Formula	Space group	System	Functional	Remark	Work function φ [eV]
Ta3Te2	I4/mmm, #139	two-dimensional (2D) nanosheet, 2 layers thick	r2SCAN+rVV10	-	3.75
Mo7Ta	R-3m, #166	(10-10) facet, film 3.9 angstroms in thickness	HSE12s	-	4.08
RhSn4	I41/acd, #142	(110) facet, film 8.9 angstroms in thickness	r2SCAN+D3(BJ)-ATM	-	4.33
MoSe4Ti	-	two-dimensional (2D) nanosheet	LDA	-	5.90
germanous oxide (GeO)	-	F on the O site in a sheet, site fraction 1/16	PBEsol	doubtful	4.27
Ir2NiO6	P42/mnm	(100) surface, 6.6 Å film	r²SCAN	-	6.41
Sc2Zn2Sn	-	(100) film, about 10 Å thick (on the ordered crystal's own axes), with Hf for the outermost Sc	r²SCAN	-	3.99
AlTi5Zn4	P4/mmm, #123	(110) facet, film 7.9 angstroms in thickness	HISS	doubtful	3.80
Ga4Sr3	Immm, #71	(010) facet, film 11.8 angstroms in thickness	PBEsol	-	3.18
BiC2Sc4Zn	P-6m2, #187	(11-20) facet, film 6.7 angstroms in thickness	r²SCAN	-	3.00
Y4AgZn	P4/mmm	(110) surface, 10.0 Å film	rev-vdW-DF2	-	3.32
Al2Cu2Ni	-	(0001)-cut slab, approximately 10 Å thick, indexed in the unit cell of the ordered structure	HSE06	-	4.28
BaIrAs2	-	(001) film, about 11 Å thick (on the ordered crystal's own axes), with Ru for the outermost Ir	HISS	-	3.44
Cu4PdZn5	-	(110)-cut slab, roughly 8 Å in thickness, outermost Zn sites occupied by Cd	HSE06	-	4.29
CoFe5	P-3m1, #164	(11-20) facet, film 5.9 angstroms in thickness	HSE06	-	4.83
RuSb2Sr	P4/nmm, #129	(100) facet, film 8.7 angstroms in thickness	PBEsol	-	3.84
Al3CuIr2Ru2	R-3m, #166	(11-20) facet, film 4.2 angstroms in thickness	r²SCAN	-	4.91
Cr4Mo3	I4/mmm, #139	(110) facet, film 6.3 angstroms in thickness	HSE06	-	4.74
Ag2GeTe3	Imm2	(010) surface, 13.1 Å film	r2SCAN+SOC	-	4.92
AuHfPd2	P4/mmm, #123	(110) facet, film 9.7 angstroms in thickness	TM	-	4.59
Al5Ni	P-3m1, #164	(10-10) facet, film 4.9 angstroms in thickness	PBEsol	-	4.16
Co2CuTi2	P4/mbm, #127	(100) facet, film 13.3 angstroms in thickness	HSE06	-	3.73
Pd7Ag2	-	(10-11) film, about 11 Å thick ({311} on the underlying cubic axes), with Cd for the outermost Ag	PBEsol	-	4.76
CuGe2IrLa	I-4m2, #119	(100) facet, film 8.3 angstroms in thickness	HSE06	-	3.60